Formula; Symmetry; Case; Method; Remark; Result
MnNi5; P-6m2, No. 187; -; hybrid DFT (HSE06); -; "density of states within about 0.2 eV of the Fermi level 0.356 states/eV per atom; spin polarisation near the Fermi level -33.85 %; largest spin moment on one atom 4.066 μB"
TiC; P6/mmm, No. 191; -; DFT (r2SCAN); -; "density of states within about 0.2 eV of the Fermi level 0.355 states/eV per atom; Drude plasma energy (mean over directions) 5.016 eV; Drude plasma energy (in the basal plane) 5.218 eV; Drude plasma energy (along c) 4.584 eV; resistivity times mean free path, ρλ (mean over directions) 11.08 10⁻¹⁶ Ω m²; resistivity times mean free path, ρλ (in the basal plane) 10.53 10⁻¹⁶ Ω m²"
LaAg5; F-43m, No. 216; -; SCAN; -; density of states within about 0.2 eV of the Fermi level 0.552 states/eV per atom
Nb3Ru; P4/mmm, No. 123; -; hybrid DFT (HSE06); -; "density of states within about 0.2 eV of the Fermi level 0.405 states/eV per atom; mean Fermi velocity 6.368 10⁵ m/s"
CrB-type YSi; Cmcm; -; DFT (PBEsol); -; "density of states within about 0.2 eV of the Fermi level 0.532 states/eV per atom; mean Fermi velocity 4.329 10⁵ m/s"
1T-TaSe2; -; uniaxial [11-20] strain of +0.8%; BEEF-vdW; -; "density of states within about 0.2 eV of the Fermi level 0.570 states/eV per atom; mean Fermi velocity 4.704 10⁵ m/s; energy relative to the unstrained cell 0.551 meV/atom; uniaxial stress, positive in tension 0.892 GPa"
SrPb2SnO; P4/mmm; -; SCAN+rVV10; doubtful; density of states within about 0.2 eV of the Fermi level 0.183 states/eV per atom
LaAuGa2; R-3m; -1.5% biaxial strain in the (0001) plane; DFT (PBEsol); -; "density of states within about 0.2 eV of the Fermi level 0.503 states/eV per atom; mean Fermi velocity 5.320 10⁵ m/s; energy relative to the unstrained cell 5.142 meV/atom; mean in-plane stress, positive in tension -2.618 GPa"